Calculated properties

| Crystal | Space group | System | Theory | Remark | Result |
|---|---|---|---|---|---|
| Sr3Ga8 | P-1 | neutral Ga vacancy (site 2 of 4), 44-atom cell | r²SCAN | - | average DOS within approximately ±0.4 eV of the Fermi level 0.386 states/eV per atom |
| CaO | - | Sc-on-Ca substitution, substituted fraction x = 1/16 | r2SCAN+D3(BJ)-ATM | doubtful | energy of substitution 0.68 eV |
| CaO4W | I4_1/a | Bi-on-Ca substitution, 12.5% Bi-doped | GGA-PBEsol | - | calculated width of the largest electronic gap close to EF 3.650 eV; calculated HOMO-LUMO gap 0.000 eV |
| AgAl3Cu3 (11-20) | R3m | 6.9 Å slab | r2SCAN+SOC | doubtful: it includes the strain energy of another functional's geometry | specific surface energy 1.17 J/m2 |
| In4GaAl2As7 | P1 | neutral Al-on-As antisite (site 7 of 7), 28-atom cell | mBEEF | doubtful: the moment doesn't fit the electron count, so bands are partly filled on this k-mesh | total spin magnetic moment of the cell 0.558 μ_B; largest atomic spin magnetic moment 0.073 μ_B |
| Cu3NiSe3Te | R3m | - | MACE-MPA-0 (machine-learned potential) | - | shear sound speed (polycrystalline) 1.444 km/s; Debye temperature from elastic constants 169.7 K |
| GeOZr3 (110) | Cmcm | 6.7 Å slab | r²SCAN | - | average DOS within approximately ±0.2 eV of the Fermi level 0.807 states/eV per atom |
| GaRu2Sc4Zn | R-3m | - | r2SCAN+rVV10 | - | average DOS within approximately ±0.2 eV of the Fermi level 0.522 states/eV per atom |